First-principles data

HgGaCl4 in P-1, triclinic by rev-vdW-DF2 => mean atomic volume 27.4 A^3/atom
MgBe(BH4)4 in P-4, tetragonal by r²SCAN+rVV10 => mass density 0.99 g/cm³, cohesive energy 3.25 eV/atom